First-principles data

transition-state theory with Eckart tunneling on ωB97M-V//ωB97X-D3(BJ) run on gas-phase protolysis MoH2(EtCp)2 + HCl → MoH2(EtCp)Cl + EtCpH, EtCpH: 1-ethylcyclopentadiene (remark: this method missed its lab check on rates) finished: log10 k at 100 °C (high-pressure limit, k in cm³ molecule⁻¹ s⁻¹) = -29.9, log10 k at 200 °C (high-pressure limit, k in cm³ molecule⁻¹ s⁻¹) = -26.5, log10 k at 300 °C (high-pressure limit, k in cm³ molecule⁻¹ s⁻¹) = -24.3, log10 k at 400 °C (high-pressure limit, k in cm³ molecule⁻¹ s⁻¹) = -22.7